First-principles data

| Compound | Case | Method | Remark | Quadrupole coupling C_Q of ⁷¹Ga [MHz] |
|---|---|---|---|---|
| a-InGaZnO₄ (cooling rate 3 K/ps) | Ga atom (bonded to 4 O at 1.81 to 1.97 Å) (the lower in coupling of 2 such), pristine, quenched model 2 | r2SCAN with semicore states | such values missed their lab check; a learned potential made the glass | -29.1 |